ordered Ba1.5Sr0.5PdAg3Ga4 [Fmm2]
functional: HSE06 hybrid DFT
remark: doubtful: the cells may differ in a second way, such as a distortion that only some of them made, so their differences needn't come from the stated change
mixing energy relative to Ba2PdAg3Ga4 and Sr2PdAg3Ga4 in the P-4m2 structure: -5.292 meV atom⁻¹

BaSrPdAg3Ga4 [I2_12_12_1]
functional: r2SCAN+SOC
remark: doubtful: it includes the strain energy of another functional's geometry
mixing energy relative to Ba2PdAg3Ga4 and Sr2PdAg3Ga4 in the P-4m2 structure: -1.213 meV atom⁻¹